DFT results

[r2SCAN] La3Tl (Pm-3m): crystal density = 7.88 g/cm^3, cohesion energy = 3.79 eV atom⁻¹, electronic density of states at the Fermi level N(EF) = 1.131 per eV per atom
[r2SCAN] Ag₄Cd₃Sn (No. 51): crystal density = 9.47 g/cm^3, cohesion energy = 2.25 eV atom⁻¹, electronic density of states at the Fermi level N(EF) = 0.28 per eV per atom
[r2SCAN] CuW₂₃N₄₈ (No. 21): crystal density = 5.50 g/cm^3, signed distance to the hull of all other phases (positive above) = 284 meV per atom, cohesion energy = 5.96 eV atom⁻¹, electronic density of states at the Fermi level N(EF) = 0.09 per eV per atom
[r2SCAN] W₁₅MnB₁₆ (No. 5): crystal density = 15.08 g/cm^3, signed distance to the hull of all other phases (positive above) = 15 meV per atom, cohesion energy = 7.30 eV atom⁻¹, electronic density of states at the Fermi level N(EF) = 0.37 per eV per atom
[r2SCAN] BaSrBiInO₆ (No. 216): crystal density = 7.23 g/cm^3, signed distance to the hull of all other phases (positive above) = 46 meV per atom, cohesion energy = 4.66 eV atom⁻¹
[r2SCAN+rVV10] InGaN₂ (No. 33): crystal density = 6.68 g/cm^3, signed distance to the hull of all other phases (positive above) = 14 meV per atom, cohesion energy = 4.24 eV atom⁻¹
[r2SCAN] Cu8As (Cmcm): crystal density = 8.95 g/cm^3, signed distance to the hull of all other phases (positive above) = 36 meV per atom, cohesion energy = 3.75 eV atom⁻¹, electronic density of states at the Fermi level N(EF) = 0.29 per eV per atom
[r2SCAN] Ni₂₄Ge₈C (No. 221), spin-unpolarized: crystal density = 9.19 g/cm^3, cohesion energy = 4.75 eV atom⁻¹, electronic density of states at the Fermi level N(EF) = 0.509 per eV per atom
[r2SCAN] Sc5Ge3N (P63/mcm): crystal density = 4.79 g/cm^3, signed distance to the hull of all other phases (positive above) = 1 meV per atom, cohesion energy = 5.26 eV atom⁻¹, electronic density of states at the Fermi level N(EF) = 0.19 per eV per atom
[r2SCAN] Hf2IrN2 (P-3m1): crystal density = 13.06 g/cm^3, signed distance to the hull of all other phases (positive above) = 516 meV per atom, cohesion energy = 6.99 eV atom⁻¹, electronic density of states at the Fermi level N(EF) = 0.22 per eV per atom
[r2SCAN+rVV10] Cu₂ScTe₃ (No. 12): crystal density = 6.22 g/cm^3, signed distance to the hull of all other phases (positive above) = 8 meV per atom, cohesion energy = 3.95 eV atom⁻¹, electronic density of states at the Fermi level N(EF) = 0.38 per eV per atom
[r2SCAN+rVV10] Dy3BiO3 (C2/m): crystal density = 9.53 g/cm^3, signed distance to the hull of all other phases (positive above) = 21 meV per atom
[r2SCAN] ZrRh₇ (No. 225): crystal density = 11.69 g/cm^3, signed distance to the hull of all other phases (positive above) = 4 meV per atom, cohesion energy = 5.84 eV atom⁻¹, electronic density of states at the Fermi level N(EF) = 0.86 per eV per atom
[r2SCAN] Pt5Cu2Sn (Pbam): crystal density = 16.91 g/cm^3, signed distance to the hull of all other phases (positive above) = 30 meV per atom, cohesion energy = 5.19 eV atom⁻¹, electronic density of states at the Fermi level N(EF) = 0.62 per eV per atom
[r2SCAN+rVV10] ScB₁₂ (No. 225): crystal density = 2.87 g/cm^3, signed distance to the hull of all other phases (positive above) = -19 meV per atom, cohesion energy = 6.37 eV atom⁻¹, electronic density of states at the Fermi level N(EF) = 0.08 per eV per atom; vs experiment: density = 2.836 g/cm³ (cubic, X-ray density)
[r2SCAN] CaRh₂O₄ (No. 62): crystal density = 6.79 g/cm^3, signed distance to the hull of all other phases (positive above) = -45 meV per atom, cohesion energy = 5.14 eV atom⁻¹
[r2SCAN+rVV10] MgHg₄Se₅ (No. 119): crystal density = 7.15 g/cm^3, signed distance to the hull of all other phases (positive above) = 31 meV per atom, cohesion energy = 2.30 eV atom⁻¹, electronic density of states at the Fermi level N(EF) = 0.00 per eV per atom
[r2SCAN+rVV10] Sr₂FeTaO₆ (No. 12): crystal density = 6.80 g/cm^3, signed distance to the hull of all other phases (positive above) = -42 meV per atom, cohesion energy = 6.41 eV atom⁻¹
[OFR2] W5N6 (P63/mcm): crystal density = 14.46 g/cm^3, electronic density of states at the Fermi level N(EF) = 0.07 per eV per atom
[r2SCAN+rVV10] Rb₂MgO₂ (No. 72): crystal density = 4.06 g/cm^3, signed distance to the hull of all other phases (positive above) = 10 meV per atom, cohesion energy = 3.71 eV atom⁻¹
[r2SCAN] Sc₂₀Si₄CS₁₆ (No. 81), spin-unpolarized: crystal density = 3.39 g/cm^3, cohesion energy = 5.50 eV atom⁻¹, electronic density of states at the Fermi level N(EF) = 0.328 per eV per atom
[r2SCAN] V₃WAl₂C₂ (No. 156): crystal density = 7.06 g/cm^3, signed distance to the hull of all other phases (positive above) = 45 meV per atom, cohesion energy = 6.01 eV atom⁻¹, electronic density of states at the Fermi level N(EF) = 0.53 per eV per atom
[r2SCAN] cubic Laves phase GdIr₂: crystal density = 16.62 g/cm^3, signed distance to the hull of all other phases (positive above) = -169 meV per atom, cohesion energy = 6.92 eV atom⁻¹, electronic density of states at the Fermi level N(EF) = 0.45 per eV per atom
[r2SCAN] La8Ir24Ga15Al (Cmm2): crystal density = 13.32 g/cm^3, signed distance to the hull of all other phases (positive above) = 4 meV per atom, cohesion energy = 5.94 eV atom⁻¹, electronic density of states at the Fermi level N(EF) = 0.57 per eV per atom